Compound	Theory	Remark	Result
C2/c Lu2SiO5(10-1) on I41/amd HfSiO4(100)	r2SCAN+rVV10 with HSE06 band edges	-	valence band discontinuity ΔE<sub>v</sub> (positive if higher in Lu<sub>2</sub>SiO<sub>5</sub>) 0.672 eV; conduction band discontinuity ΔE<sub>c</sub> (positive if higher in Lu<sub>2</sub>SiO<sub>5</sub>) -0.101 eV
NbO<sub>2</sub>(100) on top of MoSe<sub>2</sub>(0001)	r2SCAN+rVV10 with HSE06 band edges	-	valence band discontinuity ΔE<sub>v</sub> (positive if higher in NbO<sub>2</sub>) 0.105 eV; conduction band discontinuity ΔE<sub>c</sub> (positive if higher in NbO<sub>2</sub>) 0.221 eV
C2/c Li3TaO4(001) on P21/c As2Se3(010)	r2SCAN+rVV10 with HSE06 band edges	-	valence band discontinuity ΔE<sub>v</sub> (positive if higher in Li<sub>3</sub>TaO<sub>4</sub>) -1.93 eV; conduction band discontinuity ΔE<sub>c</sub> (positive if higher in Li<sub>3</sub>TaO<sub>4</sub>) 2.27 eV
XeF<sub>3</sub>(10-1) on top of Ge<sub>4</sub>As<sub>2</sub>Te<sub>7</sub>(0001)	r2SCAN+rVV10 with HSE06 band edges	-	valence band discontinuity ΔE<sub>v</sub> (positive if higher in XeF<sub>3</sub>) -3.92 eV
MgV<sub>2</sub>O<sub>6</sub>(001) on top of MoSe<sub>2</sub>(0001)	r2SCAN+rVV10 with HSE06 band edges	-	valence band discontinuity ΔE<sub>v</sub> (positive if higher in MgV<sub>2</sub>O<sub>6</sub>) -2.72 eV; conduction band discontinuity ΔE<sub>c</sub> (positive if higher in MgV<sub>2</sub>O<sub>6</sub>) -0.144 eV
P-4m2 AlInP2(112) [zincblende (110)] on P-3m1 ZrSe2(0001), fit 2	r2SCAN+rVV10 with HSE06 band edges	-	valence band discontinuity ΔE<sub>v</sub> (positive if higher in AlInP<sub>2</sub>) -0.00857 eV; conduction band discontinuity ΔE<sub>c</sub> (positive if higher in AlInP<sub>2</sub>) 1.33 eV
AlN(10-10) on top of t-HfO<sub>2</sub>(001), lattice match 4	r2SCAN+rVV10 with HSE06 band edges	-	valence band discontinuity ΔE<sub>v</sub> (positive if higher in AlN) 1.99 eV; conduction band discontinuity ΔE<sub>c</sub> (positive if higher in AlN) 1.33 eV
F-43m CdTe(110) on P21/c NdPO4(001)	r2SCAN+rVV10 with HSE06 band edges	4f levels left out	valence band discontinuity ΔE<sub>v</sub> (positive if higher in CdTe) 3.45 eV; conduction band discontinuity ΔE<sub>c</sub> (positive if higher in CdTe) -2.78 eV
Sr<sub>2</sub>NI(10-11) on top of PtS(110)	r2SCAN+rVV10 with HSE06 band edges	-	valence band discontinuity ΔE<sub>v</sub> (positive if higher in Sr<sub>2</sub>NI) -0.334 eV; conduction band discontinuity ΔE<sub>c</sub> (positive if higher in Sr<sub>2</sub>NI) 0.899 eV
TeO<sub>2</sub>(101) on top of rhombohedral Ga<sub>2</sub>O<sub>3</sub>(10-11), lattice match 2	r2SCAN+rVV10 with HSE06 band edges	-	valence band discontinuity ΔE<sub>v</sub> (positive if higher in TeO<sub>2</sub>) 1.42 eV; conduction band discontinuity ΔE<sub>c</sub> (positive if higher in TeO<sub>2</sub>) 0.909 eV
BaSe(100) on top of PbS(100)	r2SCAN+rVV10 with HSE06 band edges	-	valence band discontinuity ΔE<sub>v</sub> (positive if higher in BaSe) -1.03 eV; conduction band discontinuity ΔE<sub>c</sub> (positive if higher in BaSe) 1.19 eV
PbI<sub>2</sub>(0001) [4H polytype] on top of BeO<sub>2</sub>H<sub>2</sub>(101)	r2SCAN+rVV10 with HSE06 band edges	-	valence band discontinuity ΔE<sub>v</sub> (positive if higher in PbI<sub>2</sub>) 2.86 eV; conduction band discontinuity ΔE<sub>c</sub> (positive if higher in PbI<sub>2</sub>) -2.55 eV